{"formula": "Ta₂VFe", "sg": "P4/mmm", "xc": "GGA-PBEsol", "density of states within about 0.2 eV of the Fermi energy [states/eV per atom]": 0.667, "Fermi-surface average of vF [10⁵ m/s]": 3.986, "spin polarization near the Fermi level [%]": 11.23, "G_VRH [GPa]": 88.11, "modulus of elasticity (Hill average) [GPa]": 234.0, "elastic stiffness c11 [GPa]": 354.6}
{"formula": "Hf₂Ta₂C₃", "sg": "R3m", "case": "(112̄0) surface plane, 8.0 Å thick", "xc": "HSE", "density of states within about 0.2 eV of the Fermi energy [states/eV per atom]": 0.435}